NbNi6Cu5 (space group P2/m) by r²SCAN => unscreened free-electron (Drude) plasma energy 3.54 eV, minimum unscreened ħω_p over polarizations 2.88 eV, position of the lowest plasmon resonance 11.83 eV, plasmonic quality factor −ε_1/ε_2 at 633 nm 0.44, solar absorptance at zero transmittance 34 %, visible light transmittance of a 10 nm film 19 %
monoclinic RbSrPO4 (space group P21/m) by r2SCAN shifted to the HSE06 gap => refractive index extrapolated to infinite wavelength 1.58, electronic part of the relative permittivity (ε_el) 2.49, refractive index at 589 nm 1.59, birefringence Δn at long wavelengths 0.020, optical anisotropy Δn (589 nm) 0.021, constringence 72
rhombohedral LiGeF3 (space group R-3) by r2SCAN+rVV10 => Ge–F nearest-neighbor distance 1.86 angstrom, Li–F nearest-neighbor distance 1.99 angstrom
triclinic Ti4Ta2Nb2Mo (space group P-1) by r²SCAN => single-crystal elastic constant C45 2.5 GPa, single-crystal elastic constant C46 8.8 GPa, single-crystal elastic constant C56 8.6 GPa
orthorhombic CaLaRh2Al (space group Imm2) by r²SCAN => mean atoms-in-molecules (AIM) basin volume for Ca 13.9 Å^3, mean atoms-in-molecules (AIM) basin volume for La 23.0 Å^3, mean atoms-in-molecules (AIM) basin volume for Rh 28.8 Å^3, mean atoms-in-molecules (AIM) basin volume for Al 12.6 Å^3
orthorhombic NiRhGaAl (space group Pmmm) by r²SCAN => interband ε_2 at 3 eV 9.4, interband ε_2 at 5 eV 7.1
tetragonal LaZrTi (space group P4/nmm) by r²SCAN => formation energy per atom 0.1 eV per atom
Pd6AgSn (space group P4/mmm) by r²SCAN => average QTAIM charge of Pd -0.18 e, average QTAIM charge of Ag 0.15 e, average QTAIM charge of Sn 0.92 e
monoclinic GeVSe4 (space group P2/m) by r²SCAN => average vanadium spin moment with its induced spin polarisation included 1.05 μB
tetragonal Mn6Ga2N (space group P4/mmm) by r²SCAN (remark: metallic, and in good metals electrons carry most of the heat) => ratio of bulk modulus to shear modulus 1.46, longitudinal speed of sound 5.05 km s⁻¹, transverse acoustic velocity 3.02 km s⁻¹, average acoustic velocity 3.34 km s⁻¹, Debye temperature 417 K, minimum phonon thermal conductivity 1.1 W/mK
monoclinic Cs3NaNp2S6 (space group C2/m) by r2SCAN+rVV10 => DOS effective mass m_d* of the conduction band 12 m₀, effective density of states for electrons at T = 300 K 1e+21 cm⁻³, gap to the next-higher conduction band in the same spin channel 0.03 eV, m_h* 10 m₀, m*_DOS,h 11 m₀, N_V (300 K) 9.2e+20 cm⁻³
tetragonal Ta2VMn (space group P4/mmm) by r²SCAN => average QTAIM charge of Ta 0.24 e, average QTAIM charge of V 0.32 e, average QTAIM charge of Mn -0.80 e
Rh4Pb5 (space group Fmmm) by r²SCAN => Rh-4d N(E_F) per eV per Rh atom 0.42, Pb-6s N(E_F) per eV per Pb atom 0.043, Pb-6p N(E_F) per eV per Pb atom 0.27
monoclinic Cs2Mg2Po3 (space group C2/m) by r2SCAN+rVV10 => Mg quadrupolar coupling magnitude 1.61 MHz, highest-frequency Mg NQR line 0.447 MHz
orthorhombic Ba2Ta2O7 (space group Cmcm) by r2SCAN shifted to the HSE06 gap => refractive index at 589 nm for light polarized along a 2.07, refractive index n_b at 589 nm 2.05, n (E ∥ c, λ = 589 nm) 2.13
tetragonal Co2TaAl (space group P4/mmm) by r²SCAN => ρ × λ (worst axis) 20.6 ×10⁻¹⁶ Ω m², transport spin polarization 64 %